First-principles data

Within B3LYP-D4/C-PCM with no outer waters, aqueous [Cu(NH3)(H2O)2]⁺ (distorted T-shaped, singlet) is found to have a highest harmonic wavenumber of 3839 cm-1.
[Ni(C3H2O4)(OH)(H2O)3]⁻ dissolved in water (octahedral, triplet, ligand bound by 2 carboxyl O; ligand, in any protonation state: malonate) was studied in B3LYP-D4/C-PCM with no outer waters, where its highest harmonic wavenumber equals 3832 cm-1.
aqueous [Cu(C5H8NO2)(H2O)] (distorted T-shaped, singlet, ligand bound by 1 amine N and 1 carboxyl O; ligand, in any protonation state: L-prolinate) was studied in B3LYP-D4/C-PCM with no outer waters, where its highest harmonic wavenumber equals 3815 cm-1.
Within B3LYP-D4/C-PCM with no outer waters, [Ta(O2)2(OH)3]2- in aqueous media (distorted pentagonal bipyramidal, singlet, ligand bound by 4 O; ligand, in any protonation state: peroxide) is found to have a highest harmonic wavenumber of 3831 cm-1.